Na14Cu7Ti5Sn2O28 (space group No. 10) was studied in r²SCAN+U, where its calculated density equals 4.55 g/cc and its energy above the lowest-energy combination of other phases equals 36 meV per atom.
Measurements on YOF (R-3m) find a density of 5.23 g/cm³ (rhombohedral, powder, X-ray density, X-ray diffraction). rhombohedral yttrium oxide fluoride was studied in r²SCAN+rVV10, where its calculated density equals 5.28 g/cc, its energy above the lowest-energy combination of other phases equals -31 meV per atom and its cohesive energy E_c equals 6.96 eV per atom.
Within a fit to the RPA's screening (on r²SCAN's bands), AgMgBeAlTe4 (space group I-4) is found to have an inverse screening length of 1.16 Å⁻¹.
ZnMoN2 (space group P63mc) was studied in r²SCANh, where its electronic dielectric constant equals 12.18, its lowest zone-center optical phonon frequency equals 55 cm⁻¹ and its highest zone-centre vibrational frequency including the LO shift equals 894 cm⁻¹.